Simulation summary

HSE predicts that K2TeI6 (P21/c, No. 14) has a calculated Eg^dir of 2.43 eV.
diffusion Monte Carlo on cohesion (with LDA's fixed nodes) gives BaSrCa2Si2O8 (P-3, No. 147) an atomisation energy per atom calculated with diffusion QMC of 6.04 eV per atom.
r²SCAN predicts that Ti2CrRh (P4/mmm) has a K0 of 168 GPa.
r²SCAN gives MgZr2Ag (P4mm) a mean atomic volume of 21.2 A^3/atom.
r²SCAN predicts that Ti5Nb3 (Pmm2, No. 25) has a maximum local magnetic moment of 0.92 μB, a saturation magnetic polarisation Js of 0.00 T, an unsigned degree of spin polarisation at EF of 0.00 % and a FM stabilisation energy against the most favourable competing order of -48 meV per magnetic atom.
the RPA on formation and cohesion (on r2SCAN's orbitals) predicts that InAlO3 (P63/mmc, No. 194) has a cohesive energy in the random-phase approximation of 5.22 eV per atom.
r²SCAN predicts that La2Co2Rh3B4 (010) (Fmmm, No. 69) has a workfunction of 2.72 eV.
HSE gives LiCr3O(PO4)3 (P21/m, No. 11) a magnetization M of 0.40 μB/atom.